Computed values

We ran PBEsol+D3 on selenium (Se) [P3221] (remark: doubtful: it includes the strain energy of another functional's geometry) and found that its energy relative to the P3121 structure is 74.00 meV/atom.